{"compound": "ZrZn3", "space_group": "P63/mmc", "method": "LDA", "electronic DOS in a window of about ±0.4 eV centered on the Fermi energy [states/eV per atom]": 0.403}